Computed values

| Formula | Functional | 5d orbital population per Nd atom (occupied states) | EF-referenced center of mass of the occupied Nd 5d partial DOS [eV] |
|---|---|---|---|
| dhcp Nd | DFT (r2SCAN) | 2.2 | -0.92 |